Calculated properties

r2SCAN meta-GGA run on SbW gate on amorphous HfO2 (remark: a learned potential made the glass) finished: work function of the parted electrode = 4.394 eV, unrelaxed work of separation = 0.308 J/m²
r2SCAN meta-GGA run on crystalline AgNb gate on amorphous Al2O3, interfacial oxygen 4.5 nm⁻² (remark: a learned potential made the glass) finished: work function of the parted electrode = 4.504 eV, unrelaxed work of separation = 2.067 J/m²
r2SCAN meta-GGA run on crystalline Pt3Nb on amorphous ZrO2 with 7 O/nm² between them (remark: a learned potential made the glass) finished: work function of the parted electrode = 5.974 eV, unrelaxed work of separation = 3.703 J/m²
r2SCAN meta-GGA run on In3La on amorphous Al2O3 (remark: a learned potential made the glass) finished: work function of the parted electrode = 3.105 eV, unrelaxed work of separation = 1.199 J/m²
r2SCAN meta-GGA run on Sr3Ca gate on amorphous HfO2 (remark: a learned potential made the glass) finished: work function of the parted electrode = 2.637 eV
r2SCAN meta-GGA run on crystalline HfTi on amorphous ZrO2 with 7 O/nm² between them (remark: a learned potential made the glass) finished: work function of the parted electrode = 3.703 eV, unrelaxed work of separation = 3.772 J/m²
r2SCAN meta-GGA run on crystalline Ti3MoC4 gate on amorphous ZrO2 (remark: a learned potential made the glass) finished: work function of the parted electrode = 3.752 eV, unrelaxed work of separation = 1.507 J/m²
r2SCAN meta-GGA run on crystalline WN gate on amorphous HfO2 (remark: a learned potential made the glass) finished: work function of the parted electrode = 3.965 eV, unrelaxed work of separation = 2.595 J/m²
r2SCAN meta-GGA run on crystalline Zr3TiN4 gate on amorphous HfO2 (remark: a learned potential made the glass) finished: work function of the parted electrode = 2.387 eV, unrelaxed work of separation = 2.234 J/m²
r2SCAN meta-GGA run on largely disordered Ru3Pb on amorphous HfO2 with 2 O/nm² between them (remark: a learned potential made the glass) finished: work function of the parted electrode = 5.124 eV, unrelaxed work of separation = 2.059 J/m²
r2SCAN meta-GGA run on InW on amorphous HfO2 (remark: a learned potential made the glass) finished: work function of the parted electrode = 4.213 eV, unrelaxed work of separation = 0.722 J/m²
r2SCAN meta-GGA run on crystalline V3YN4 gate on amorphous HfO2, interfacial oxygen 7 nm⁻² (remark: a learned potential made the glass) finished: work function of the parted electrode = 3.552 eV
r2SCAN meta-GGA run on largely disordered Y3Nb gate on amorphous ZrO2, interfacial oxygen 4.5 nm⁻² (remark: a learned potential made the glass) finished: work function of the parted electrode = 3.165 eV
r2SCAN meta-GGA run on crystalline V3Ag gate on amorphous Al2O3, interfacial oxygen 7 nm⁻² (remark: a learned potential made the glass) finished: work function of the parted electrode = 4.037 eV, unrelaxed work of separation = 1.426 J/m²
r2SCAN meta-GGA run on crystalline Ta3Rh gate on amorphous ZrO2, interfacial oxygen 2 nm⁻² (remark: a learned potential made the glass) finished: work function of the parted electrode = 4.736 eV, unrelaxed work of separation = 3.492 J/m²
r2SCAN meta-GGA run on largely disordered NiZr gate on amorphous Al2O3, interfacial oxygen 2 nm⁻² (remark: a learned potential made the glass) finished: work function of the parted electrode = 3.542 eV, unrelaxed work of separation = 3.365 J/m²
r2SCAN meta-GGA run on crystalline W3VC4 gate on amorphous ZrO2 (remark: a learned potential made the glass) finished: work function of the parted electrode = 4.099 eV, unrelaxed work of separation = 1.449 J/m²
r2SCAN meta-GGA run on crystalline Zr3Ti on amorphous HfO2 with 2 O/nm² between them (remark: a learned potential made the glass) finished: work function of the parted electrode = 3.622 eV, unrelaxed work of separation = 4.025 J/m²
r2SCAN meta-GGA run on Bi3Zr gate on amorphous Al2O3 (remark: a learned potential made the glass) finished: work function of the parted electrode = 4.035 eV, unrelaxed work of separation = 0.446 J/m²
r2SCAN meta-GGA run on largely disordered LaW gate on amorphous Al2O3, interfacial oxygen 2 nm⁻² (remark: a learned potential made the glass) finished: work function of the parted electrode = 2.628 eV, unrelaxed work of separation = 3.590 J/m²
r2SCAN meta-GGA run on crystalline Ta3NbC4 gate on amorphous Al2O3, interfacial oxygen 7 nm⁻² (remark: a learned potential made the glass) finished: work function of the parted electrode = 5.018 eV
r2SCAN meta-GGA run on Ti3Co gate on amorphous HfO2 (remark: a learned potential made the glass) finished: work function of the parted electrode = 3.591 eV, unrelaxed work of separation = 3.718 J/m²
r2SCAN meta-GGA run on largely disordered AlAu gate on amorphous HfO2, interfacial oxygen 4.5 nm⁻² (remark: a learned potential made the glass) finished: work function of the parted electrode = 4.986 eV
r2SCAN meta-GGA run on largely disordered ScZn gate on amorphous HfSiO4, interfacial oxygen 4.5 nm⁻² (remark: a learned potential made the glass) finished: work function of the parted electrode = 3.412 eV
r2SCAN meta-GGA run on crystalline HfV gate on amorphous HfO2, interfacial oxygen 7 nm⁻² (remark: a learned potential made the glass) finished: work function of the parted electrode = 3.573 eV, unrelaxed work of separation = 2.554 J/m²
r2SCAN meta-GGA run on largely disordered HfNi gate on amorphous HfO2, interfacial oxygen 2 nm⁻² (remark: a learned potential made the glass) finished: work function of the parted electrode = 3.812 eV, unrelaxed work of separation = 4.548 J/m²
r2SCAN meta-GGA run on largely disordered ScY on amorphous HfO2 (remark: a learned potential made the glass) finished: work function of the parted electrode = 3.023 eV, unrelaxed work of separation = 4.466 J/m²
r2SCAN meta-GGA run on largely disordered CaW gate on amorphous HfO2, interfacial oxygen 4.5 nm⁻² (remark: a learned potential made the glass) finished: work function of the parted electrode = 2.828 eV
r2SCAN meta-GGA run on crystalline Ti3ZrC4 gate on amorphous ZrO2, interfacial oxygen 2 nm⁻² (remark: a learned potential made the glass) finished: work function of the parted electrode = 4.529 eV, unrelaxed work of separation = 3.802 J/m²
r2SCAN meta-GGA run on largely disordered LuPd gate on amorphous HfO2, interfacial oxygen 4.5 nm⁻² (remark: a learned potential made the glass) finished: work function of the parted electrode = 3.977 eV
r2SCAN meta-GGA run on Nb3Zn on amorphous ZrO2 (remark: a learned potential made the glass) finished: work function of the parted electrode = 3.893 eV, unrelaxed work of separation = 2.270 J/m²
r2SCAN meta-GGA run on Pt3Tc on amorphous Al2O3 (remark: a learned potential made the glass) finished: work function of the parted electrode = 5.051 eV, unrelaxed work of separation = 1.635 J/m²